- Hg8S7Se [P3m1]: DFT (PBEsol) density ρ 7.631 g/cm³, mean nearest-neighbour distance 2.555 Å, lattice parameter a 4.185 Å, c-axis lattice parameter 27.37 Å, ⟨d_NN⟩ (Hg site, 4-fold coordination) 2.565 Å
- YSc₂Al₂N₅ [R3m], +0.75% (101̄0) biaxial strain: MACE-MPA-0+D3(BJ) (machine-learned potential) V/N 10.8 A^3/atom
- InGaPAs [P3m1], +2% (0001) biaxial strain: r2SCAN+D3(BJ) elastic strain energy 8.810 meV atom⁻¹, average of the two in-plane principal stresses (tension taken as positive) 2.894 GPa
- Hf₂CSi [R3̄m], 8 GPa: optB88-vdW calculated electronic band gap 0.00 eV